Calculated properties

Within DFT (PBEsol), Pd3Cu (Pmm2, No. 25) (remark: without LO-TO splitting) is found to have a top optical phonon of 236 cm⁻¹. Within DFT (PBEsol), Sr2ScAlO6 (Fm-3m, No. 225) (remark: without LO-TO splitting) is found to have a top optical phonon of 724 cm⁻¹. Within PET-MAD-S 1.6 (machine-learned potential), Zr2GaC (R3m, No. 160) (remark: without LO-TO splitting) is found to have a top optical phonon of 553 cm⁻¹. RuPtZnAl (F-43m, No. 216) was studied in r2SCAN meta-GGA (remark: without LO-TO splitting), where its top optical phonon equals 304 cm⁻¹. LaLuO3 (P-6m2, No. 187) was studied in r2SCAN meta-GGA (remark: without LO-TO splitting), where its top optical phonon equals 633 cm⁻¹. Within r2SCAN meta-GGA, BeGaAlTe4 (I-4, No. 82) (+0.8% biaxial strain in the (001) plane) (remark: without LO-TO splitting) is found to have a top optical phonon of 439 cm⁻¹. Ti4O5 (I4/m, No. 87) was studied in MACE-MPA-0 (machine-learned potential) (remark: without LO-TO splitting), where its top optical phonon equals 448 cm⁻¹. Zr2Pt2GaSb (I-42d) (at 2 GPa) was studied in DFT (PBEsol) (remark: without LO-TO splitting), where its top optical phonon equals 241 cm⁻¹. Within r2SCAN meta-GGA, Cs2LiScCl6 (P-3m1, No. 164) (remark: without LO-TO splitting) is found to have a top optical phonon of 398 cm⁻¹. Within PET-OMAD-S (machine-learned potential), MoAs2 (C2/m, No. 12) (at 20 GPa) (remark: without LO-TO splitting) is found to have a top optical phonon of 367 cm⁻¹. Cd3ZnS3Te (R3m, No. 160) was studied in BLYP (remark: without LO-TO splitting), where its top optical phonon equals 246 cm⁻¹. B11 TiAg (+1.2% shear strain between [100] and [001]) was studied in DFT (PBEsol) (remark: without LO-TO splitting), where its top optical phonon equals 302 cm⁻¹.